Calculated properties

tetragonal RhY2Mg (P4/mmm), Ca replacing Mg (Ca_Mg), 1-in-8 replacement by PET-OMat-S (machine-learned potential) -> substitutional energy 0.79 eV
Zr2B (R-3m), C substituting for B, 1 in 8 by PBEsol -> substitutional energy 1.32 eV
trigonal Al3GaIn2P6 (P3m1), Hf replacing In (Hf_In) (site 1 of 2), 1-in-6 replacement by PBEsol -> substitutional energy 0.09 eV
hcp ruthenium metal (P63/mmc), substitutional Be impurity (Be_Ru), 1-in-36 replacement by N12 -> substitutional energy 0.55 eV
monoclinic In4BSb5 (Cm), Ga replacing In (Ga_In) (site 1 of 2), 1-in-12 replacement by r²SCAN -> substitutional energy 0.02 eV
α-tungsten(VI) oxide (P4/nmm), Ga replacing W (Ga_W), 1-in-8 replacement by r²SCAN -> substitutional energy 8.10 eV
SrPuO4 (R-3m), Nb substituting for Pu, 1 in 4 by PBEsol -> substitutional energy 1.71 eV
trigonal Mo3V8Ti (P3m1), Ta replacing Mo (Ta_Mo) (next to 3 Mo, 1 Ti and 12 V), 1-in-9 replacement by PBEsol -> substitutional energy -0.46 eV
hexagonal MnLa4OS6 (P63mc), F replacing O (F_O), 1-in-4 replacement by r²SCAN (remark: not the ground state) -> substitutional energy 0.76 eV
GeS2 (I-42d), Re substituting for Ge, 1 in 10 by SOGGA (remark: doubtful: it includes the strain energy of another functional's geometry) -> substitutional energy 1.96 eV
V3Ga2N (P4132), Cl substituting for N, 1 in 4 by HSE06 -> substitutional energy 3.20 eV
monoclinic Zn2CdS3 (Cm), Ag replacing Cd (Ag_Cd) (site 2 of 2), 1-in-6 replacement by r2SCAN+D3(BJ)-ATM -> substitutional energy 2.17 eV
fluorite-type nickel disilicide, Be replacing Ni (Be_Ni), 1-in-8 replacement by r²SCAN -> substitutional energy 2.27 eV
hexagonal Hf3O (P6322), F replacing O (F_O), 1-in-6 replacement by r²SCAN -> substitutional energy 2.13 eV
Cr3Ge (Pm-3n), Pb substituting for Ge, 1 in 8 by SG4 (remark: doubtful: it includes the strain energy of another functional's geometry) -> substitutional energy 3.52 eV
T′-lanthanum cuprate (I4/mmm), H replacing O (H_O) (6-fold site), 1-in-20 replacement by PBEsol -> substitutional energy 2.10 eV
trigonal OsZrAs (P31m), P replacing As (P_As) (next to 6 Os and 3 Zr), 1-in-9 replacement by HSE06 -> substitutional energy -0.93 eV
hexagonal Cu2Nb (P6/mmm), Hf replacing Nb (Hf_Nb), 1-in-12 replacement by rMS-RPBEl (remark: doubtful: it includes the strain energy of another functional's geometry) -> substitutional energy -0.57 eV
BS₂ (P2₁/c, no. 14), Zn on the B site (site 2 of 2), 1 in every 8 substituted by PBEsol+D3 (remark: doubtful: it includes the strain energy of another functional's geometry) -> substitutional energy 1.26 eV
MgIrNiGa (F-43m), Pd substituting for Ni, 1 in 8 by PBEsol -> substitutional energy -0.68 eV
GaTi2C MAX phase, Cu replacing Ti (Cu_Ti), 1-in-16 replacement by PBEsol -> substitutional energy 3.63 eV
Cd2SnO4 (Pbam), Al substituting for Sn, 1 in 4 by BEEF-vdW (remark: doubtful: it includes the strain energy of another functional's geometry) -> substitutional energy -1.17 eV
monoclinic TaHfS2Se2 (Cm), Bi replacing Se (Bi_Se) (next to 3 Ta), 1-in-12 replacement by HSE06+D3(BJ) -> substitutional energy 2.12 eV
monoclinic CuRb2Cl2Br2 (P21/c), Ag replacing Cu (Ag_Cu), 1-in-4 replacement by r²SCAN (remark: doubtful: it includes the strain energy of another functional's geometry) -> substitutional energy 0.09 eV
rhombohedral Ti2CSb (R-3m), N replacing C (N_C), 1-in-7 replacement by r²SCAN -> substitutional energy -1.46 eV
rhombohedral Al5Mo (R-3c), Ni replacing Al (Ni_Al) (next to 9 Al and 3 Mo), 1-in-40 replacement by PBEsol (remark: doubtful) -> substitutional energy -0.32 eV
Ge4STe3 (Cm), Sb substituting for Te (site 1 of 4), 1 in 12 by MACE-MPA-0 (machine-learned potential) -> substitutional energy 0.73 eV
cubic GaIrFeTi (F-43m), Ru replacing Ir (Ru_Ir), 1-in-8 replacement by PBEsol -> substitutional energy 0.38 eV
cubic Ni5Mo (F-43m), Ti replacing Mo (Ti_Mo), 1-in-4 replacement by MACE-MPA-0 (machine-learned potential) -> substitutional energy -1.51 eV
tetragonal BiZrSc (I4/mmm), Nb replacing Zr (Nb_Zr), 1-in-10 replacement by HSE06 -> substitutional energy 0.35 eV
beta-gallium(II) sulfide (P63/mmc), B replacing Ga (B_Ga), 1-in-16 replacement by rev-vdW-DF2 -> substitutional energy 1.45 eV
rhombohedral Ni3PtCo3Fe (R-3m), Al replacing Fe (Al_Fe), 1-in-4 replacement by HSE06 (remark: doubtful: it includes the strain energy of another functional's geometry) -> substitutional energy -0.46 eV